First-principles data

Within optB88-vdW//rev-vdW-DF2, decomposition of adsorbed CH₂CO to adsorbed CH₂ and adsorbed CO on the Rh(100) surface (remark: not checked against measurements) is found to have an energy of reaction with all species adsorbed separately of -0.32 eV.
Ir(acac)3(ads) + H(ads) → Ir(acac)2(ads) + Hacac(ads) on Ir(100) (Hacac: acetylacetone (enol), acac: acetylacetonate) was studied in RPBE//rev-vdW-DF2 (remark: this method puts whole depositions too far uphill), where its energy of reaction with all species adsorbed separately equals -1.19 eV.
Within RPBE//r2SCAN+rVV10, the etch step *RuO3 + *Cl → RuO3Cl(g) (the Ru is an adatom, and takes Cl from the terrace) on Cl-covered Ru(10-10) (6.5 Cl atoms per nm² on the terrace) (0.92 nm^2 surface supercell) (remark: not checked against measurements; its electronic state is in doubt; r2SCAN+rVV10's magnetism here may be an artefact; the open-shell product is less sure) is found to have a reaction energy to the separated products of 2.64 eV, an energy change on desorption of the gaseous product of 2.95 eV and an E_des (from the most stable adsorbed form found) of 3.16 eV.
Within RPBE//rev-vdW-DF2, surface-bound SiCl₂N(C(CH₃)(NCH(CH₃)₂))(CH(CH₃)₂) splitting into surface-bound iPr-amd and SiCl₂ on NiSi(010) with Ni/Si termination (axes b < a < c) (iPr-amd: N,N'-diisopropylacetamidinate) (remark: not checked against measurements; may include a sideways shift of the top layer, which this method favours) is found to have an energy of reaction with all species adsorbed separately of -1.36 eV.